Calculated properties

NiCo2Si3 (space group C2/m); DFT (PBEsol); volume 10.9 Å³ per atom
CuMo3 (space group Pm-3n); PET-OMat-S (machine-learned potential); bulk modulus 199 GPa
Ba3S2Se (space group P-3m1); HSE06 hybrid DFT; theoretical smallest direct gap 3.182 eV
BiMgO3 (space group R-3), +2% biaxial strain in the (10-10) plane, other dimensions held; r2SCAN meta-GGA; lowest optical phonon at the zone centre (negative if imaginary) 94.29 cm⁻¹
TaNb2 (space group Cmcm); PET-MAD-S 1.6 (machine-learned potential); lowest optical phonon at the zone centre (negative if imaginary) 70.33 cm⁻¹
NbAg3S2Te2 (space group C2); HSE06 hybrid DFT (remark: without LO-TO splitting); top optical phonon 402 cm⁻¹
TaB2 (space group P6_3/mmc); DFT-LDA; energy of formation -0.71 eV per atom [measured: TaB2 (AlB2 type, P6/mmm): formation enthalpy -52 kcal/mol (298 K)]
V3Hf3C5N (space group P4/mmm); HSE12; density of states within about 0.4 eV of the Fermi level 0.193 states/eV per atom; largest spin moment on one atom 1.209 μB